{"formula": "CuAl2", "sg": "I4/mcm", "case": "Mn-H pair (Mn on Cu's site and interstitial H), θ phase structure, 96-site supercell, 1.60 Å apart, sharing 3 host neighbours, H beside 3 Al", "xc": "DFT-r2SCAN", "relaxation volume change ΔV_rel on pairing [Å³]": -4.3, "maximum host-atom displacement [Å]": 0.17, "Mn Bader charge [e]": -1.54, "d_min(Mn-Cu) [Å]": 2.43, "displacement of Mn from the ideal lattice site [Å]": 0.08, "H Bader charge [e]": -0.92}
{"formula": "iridium", "sg": "Fm-3m, cubic", "case": "Mn–Mn solute pair (both atoms on Ir lattice sites), 108-site supercell, 3.82 Å apart on lattice sites 3.85 Å apart, 4 shared host neighbours, parallel moments", "xc": "DFT-r2SCAN", "relaxation volume change ΔV_rel on pairing [Å³]": 0.0, "maximum host-atom displacement [Å]": 0.01, "Mn Bader charge [e]": 0.99, "d_min(Mn-Ir) [Å]": 2.71, "displacement of Mn from the ideal lattice site [Å]": 0.01}
{"formula": "molybdenum", "sg": "Im-3m, cubic", "case": "C-H interstitial pair, separated by 3.58 Å, 1 host atom adjacent to both, 6 Mo around C, 4 Mo around H, 108-site supercell", "xc": "DFT-r2SCAN", "relaxation volume change ΔV_rel on pairing [Å³]": -0.1, "maximum host-atom displacement [Å]": 0.38, "C Bader charge [e]": -1.49, "d_min(C-Mo) [Å]": 1.96, "H Bader charge [e]": -0.53, "d_min(H-Mo) [Å]": 1.83}
{"formula": "RuAl", "sg": "Pm-3m", "case": "F-O pair (F off-centre on a vacant Ru site and interstitial O), CsCl type structure, 108-site supercell, 2.50 Å apart, sharing no host neighbours, F beside 2 Al and 1 Ru, O beside 2 Al and 1 Ru", "xc": "DFT-r2SCAN", "relaxation volume change ΔV_rel on pairing [Å³]": -1.2, "maximum host-atom displacement [Å]": 0.29, "F Bader charge [e]": -0.93, "d_min(F-Al) [Å]": 1.97, "displacement of F from the ideal lattice site [Å]": 0.96, "O Bader charge [e]": -1.42}